Calculated properties

compound & system & functional & remark & EB(Ru 3d5/2) (EF = 0, calibrated to one experimental line) [eV] & ΔEB(Ru 3d5/2) relative to the substrate line [eV] & Ru 3d5/2 initial-state shift vs. the substrate line [eV] & final-state (screening) contribution to the Ru 3d5/2 binding energy shift from the substrate line [eV] \\
\hline
Ru(0001)-(2×2) with 0.25 ML of O in hcp sites & surface Ru atom (bonded to O and 9 Ru, and to C of the adsorbate; 1.0 Å below the adsorbate-free surface's top heavy atom) beside the adsorbed product of the step Ru(EtCp)2 → C14H17Ru* + H* (Ru(EtCp)2 dissociates at a C-H bond of an ethyl's CH3), surface coverage 0.99 nm⁻² & r²SCAN ΔSCF on r²SCAN+rVV10 geometries & its lab check passed, but had no case like this; the product may have lower forms & 280.20 & 0.20 & 0.20 & 0.00 \\